Computed values

Ga₁₀Ba₃GeO₂₀ (C2/m, monoclinic)
functional: r²SCAN
elastic constant (C11): 175 GPa
elastic constant (C12): 83.0 GPa
elastic constant (C13): 82.9 GPa
elastic constant (C22): 199 GPa
elastic constant (C23): 99.2 GPa
elastic constant (C33): 197 GPa

ZrIn5 (Cm)
functional: r²SCAN
remark: elastically unstable
elastic constant (C44): -15.6 GPa
elastic constant (C55): 17.7 GPa
elastic constant (C66): 16.5 GPa
elastic constant (C15): -3.6 GPa
elastic constant (C25): 1.3 GPa
elastic constant (C35): -3.5 GPa

NiPt (Cm)
functional: r²SCAN
elastic constant (C11): 340 GPa
elastic constant (C12): 136 GPa
elastic constant (C13): 164 GPa
elastic constant (C22): 380 GPa
elastic constant (C23): 165 GPa
elastic constant (C33): 321 GPa

InLaO₃ (P2₁/m, monoclinic)
functional: r²SCAN
elastic constant (C44): 61.2 GPa
elastic constant (C55): 36.6 GPa
elastic constant (C66): 58.0 GPa
elastic constant (C15): 33.0 GPa
elastic constant (C25): 21.2 GPa
elastic constant (C35): 36.9 GPa

Ga₅CuRh₄ (P4/mmm, tetragonal)
functional: r²SCAN
elastic constant (C11): 277 GPa
elastic constant (C12): 147 GPa
elastic constant (C13): 148 GPa
elastic constant (C33): 254 GPa
elastic constant (C44): 77.9 GPa
elastic constant (C66): 69.2 GPa

ZrSr₇Si₆O₂₁ (R-3, rhombohedral)
functional: r²SCAN
elastic constant (C11): 156 GPa
elastic constant (C12): 56.6 GPa
elastic constant (C13): 65.3 GPa
elastic constant (C33): 118 GPa
elastic constant (C44): 45.3 GPa
elastic constant (C14): -6.9 GPa

C₁₈H₁₈Cl₂F₄N₂Pd (P-1, triclinic)
functional: r²SCAN+rVV10
elastic constant (C11): 18.9 GPa
elastic constant (C12): 11.5 GPa
elastic constant (C13): 6.9 GPa
elastic constant (C22): 23.4 GPa
elastic constant (C23): 10.8 GPa
elastic constant (C33): 24.1 GPa

MgVP2O7 (P-1)
functional: r²SCAN+U
elastic constant (C45): -14.1 GPa
elastic constant (C46): 3.5 GPa
elastic constant (C56): -2.5 GPa